Calculated properties

| crystal | symmetry | system | functional | remark | result |
|---|---|---|---|---|---|
| ordered Sn$_{0.5}$Si$_{0.5}$AlO$_{3}$ | P$\bar{6}$m2 | at 3 GPa | revPBE | - | density of states within about 0.2 eV of the Fermi level 0.214 states/eV per atom |
| ordered Hg$_{0.5}$Zn$_{0.5}$Al$_{3}$ | P4/mmm | +1.2% biaxial strain in the (110) plane | DFT-r2SCAN | - | volume 16.9 Å³/atom |
| AuHO$_{2}$ | - | isolated sheet, +1.5% uniaxial strain along a shortest lattice vector, other dimensions held | DFT-PBE | - | height between the outermost atoms 1.093 Å; shortest distance from H to its first shell of neighbours 1.068 Å; longest distance from H to its first shell of neighbours 1.068 Å |
| FeVN$_{2}$Cl$_{2}$ | P$\bar{6}$m2 | -2% uniaxial strain along [1-100] | rev-vdW-DF2 | - | net moment 0.75 μB/atom |
| Cr$_{2}$Tl | I4/mmm | -1.5% biaxial strain in the (001) plane | PET-MAD-S 1.6 (machine-learned potential) | - | energy relative to the unstrained cell 3.986 meV/atom; mean in-plane stress, positive in tension -2.462 GPa |
| ordered Sn$_{0.5}$Si$_{0.5}$O$_{2}$ | P2 | +0.8% biaxial strain in the (100) plane | DFT-HSE06 | - | calculated band gap 4.00 eV |
| Ba$_{2}$BiTaS$_{6}$ | Fm$\bar{3}$m | - | DFT-PBEsol | - | energy of formation -1.21 eV/atom |
| TiMo2ReS8 | #156 | - | DFT (LDA) | doubtful: the smearing may have much effect on the result | net moment 0.00 μB/atom |